DFT results

Formula, Space group, Functional, Result
Hg1 Li3, Fm-3m, GGA-PBEsol, calculated density 5.492 g/cm^3
Cu1 W1, Pm-3m, GGA-PBEsol, calculated density 15.17 g/cm^3; mean nearest-neighbour (NN) spacing 2.601 Å; a-axis length 3.003 Å; mean distance d_avg of the 8 nearest atoms from the Cu site 2.601 Å
Au1 B2 C2 In1, P-3m1, rev-vdW-DF2, calculated density 8.553 g/cm^3; mean nearest-neighbour (NN) spacing 2.019 Å; a-axis length 2.811 Å; c 10.14 Å; mean distance d_avg of the 12 nearest atoms from the In site 2.958 Å
Cr1 N2 Nb1, P-6m2, GGA-PBEsol, calculated density 7.660 g/cm^3; mean nearest-neighbour (NN) spacing 2.091 Å; a-axis length 2.828 Å; c 5.412 Å; mean distance d_avg of the 6 nearest atoms from the Cr site 2.059 Å